Calculated properties

Crystal  Space group  Theory  Result
Rb4Cu3HgF12  #229  r2SCAN+U  Cu quadrupolar coupling constant CQ (absolute value) 168 MHz; highest zero-field quadrupole resonance frequency of the Cu nuclei 83.8 MHz
Rb2LiScBr6  #225  r2SCAN+rVV10  formation energy -1.97 eV per atom
C14H10Br2N2  P21/c  r2SCAN+rVV10  zz component of the N electric-field-gradient tensor in its principal axis system -10.3 ×10²¹ V/m²; (Vxx − Vyy)/Vzz at the N site 0.08; N quadrupolar coupling constant CQ (absolute value) 5.07 MHz; highest zero-field quadrupole resonance frequency of the N nuclei 3.91 MHz; zz component of the Br electric-field-gradient tensor in its principal axis system 73.1 ×10²¹ V/m²; (Vxx − Vyy)/Vzz at the Br site 0.09
TiTaNb2Mo  #11  DFT (r2SCAN)  unscreened Drude ħω_p 4.54 eV; lowest of the three principal unscreened plasma energies 4.25 eV; position of the lowest plasmon resonance 10.55 eV; plasmonic figure of merit −ε′/ε″ at 633 nm 0.17; solar absorptance αs (opaque) 34 %; visible light transmittance of a 10 nm film 22 %
NaClO4  #62  DFT (r2SCAN)  splitting of the top two valence bands 0.00 eV
Sc8C3O3N  R-3m  DFT (r2SCAN)  absorptive part of the interband relative permittivity at 0.5 eV 13; absorptive part of the interband relative permittivity at 0.75 eV 3.7; absorptive part of the interband relative permittivity at 1 eV 5.8; absorptive part of the interband relative permittivity at 1.25 eV 6.1; absorptive part of the interband relative permittivity at 1.5 eV 8.1; absorptive part of the interband relative permittivity at 2 eV 6.0
SrMnGe2S6  C2/c  r2SCAN+rVV10  total magnetic moment per atom 0.00 μB/atom
Mg5Ga4Ge  P4/mmm  DFT (r2SCAN)  formation energy -0.11 eV per atom
C20H14ClNO4  #2  r2SCAN+rVV10 shifted to the HSE06 gap  photon energy hν at the 1 per micron onset of direct absorption 3.41 eV; theoretical onset–gap separation (E_onset − E_gap) 0.04 eV; photon energy hν at the 10 per micron onset of direct absorption 3.41 eV; α at 589 nm (direct transitions only) 0.00 per μm; η_max of an ideal 0.5 μm thick solar cell (direct transitions only) 1.6 %
Ca2NiCuGa  #44  DFT (r2SCAN)  Ga 4p orbital occupancy per atom 3.2; Ga 4p-band center vs. EF (occupied states) -2.30 eV
Tm8Rh5C12  #12  DFT (r2SCAN)  Tm 5d orbital occupancy per atom 1.9; Tm 5d-band center vs. EF (occupied states) -3.76 eV; Rh 4d orbital occupancy per atom 8.2; Rh 4d-band center vs. EF (occupied states) -2.76 eV; C 2p orbital occupancy per atom 3.2; C 2p-band center vs. EF (occupied states) -5.33 eV
KAsTeO6  #149  r2SCAN with spin–orbit coupling  hole-band spin splitting 2 meV; spin splitting of the conduction band 0.00 meV
CeOsSi  #129  DFT (r2SCAN)  intraband plasma frequency 2.22 eV; √⟨v_F²⟩ 2.04 ×10⁵ m/s; ρλ 22.7 ×10⁻¹⁶ Ω m²; smallest principal plasma frequency 2.02 eV; maximum Drude plasma frequency 2.31 eV; resistivity × MFP along the best axis 20.7 ×10⁻¹⁶ Ω m²
RbLa2Ti2TaO10  #99  DFT (r2SCAN)  density of states effective mass for electrons 1.2 m_e; effective conduction band density of states (300 K) 3.3e+19 cm⁻³; gap to the next-higher conduction band 0.43 eV; hole mass 3.6 m_e; density of states effective mass of holes 12 m_e; hole effective density of states (Nv) at 300 K 1e+21 cm⁻³
BaIrIn3  #62  DFT (r2SCAN)  zz component of the Ba electric-field-gradient tensor in its principal axis system 9.30 ×10²¹ V/m²; (Vxx − Vyy)/Vzz at the Ba site 0.16; Ba quadrupolar coupling constant CQ (absolute value) 53.1 MHz; highest zero-field quadrupole resonance frequency of the Ba nuclei 26.6 MHz
PtV2Te6  #12  r2SCAN+rVV10  average volume of platinum atoms by Bader partitioning 22.9 Å³; average volume of vanadium atoms by Bader partitioning 11.0 Å³; average volume of tellurium atoms by Bader partitioning 30.8 Å³